Calculated properties

With HSE06, we obtain for the B_{Ga}–Fe_{Ga} center in hexagonal gallium(III) nitride (charge 0, spin 5/2, about C1 symmetry, nucleus: Ga with 4 N at 1.94 to 1.95 Å, 3.22 Å from the atom with the most spin) (remark: the isotropic part lacks core polarization) a ⁶⁹Ga A-tensor eigenvalue of least magnitude of 5.43 MHz, a ⁶⁹Ga principal hyperfine coupling constant (second largest in magnitude) of 6.19 MHz and a principal value of A(⁶⁹Ga) with the greatest magnitude of 8.80 MHz.